{"compound": "reaction H2* → 2 H* on Si-terminated IrSi(011) (axes b < a < c) precovered with 8.9 Cl per nm²", "system": "A = 1.57 nm²", "method": "harmonic transition-state theory on optB88-vdW//rev-vdW-DF2", "remark": "the same calculation in rev-vdW-DF2 missed its lab check on clean surfaces' barriers", "lg(k_fwd/s⁻¹) at 200 °C": 12.1, "lg(k_fwd/s⁻¹) at 300 °C": 12.2, "lg(k_fwd/s⁻¹) at 400 °C": 12.3, "log10 of the reverse reaction rate per site in s⁻¹ at unit coverages and 300 °C": 5.0, "log10 of the reactive sticking probability at 300 °C, assuming no blocking by the layer": -3.1}
{"compound": "bond scission of adsorbed CCHCH₂CHCCHCO that gives CCHCH₂CHCCHC* and O* on platinum (111)", "method": "harmonic transition-state theory on r2SCAN+rVV10//rev-vdW-DF2", "remark": "the same calculation in rev-vdW-DF2 missed its lab check on barriers", "lg(k_fwd/s⁻¹) at 200 °C": -15.9, "lg(k_fwd/s⁻¹) at 300 °C": -10.9, "lg(k_fwd/s⁻¹) at 400 °C": -7.4, "log10 of the reverse reaction rate per site in s⁻¹ at unit coverages and 300 °C": -2.6}